According to hybrid DFT (HSE06), V_Ga near the interface of Al2O3 with the As-terminated (001) face of In0.5Ga0.5As (5.4 Å from interface 1 toward the In0.5Ga0.5As bulk, top As-terminated (001) In0.5Ga0.5As/Al2O3 boundary, bonds to 4 As) (remark: one site in one model; a metastable level; the defect moves or rebonds away from this site; this method missed its lab check) has a +3/+2 trap level above the In0.5Ga0.5As valence band edge of 0.12 eV, a (+3/+2) charge transition level below the CBM of In0.5Ga0.5As of 0.40 eV, a defect level (+3/+2) above EV of a-Al2O3 of 4.19 eV and an E_CBM(a-Al2O3) − ε(+3/+2) of 1.25 eV.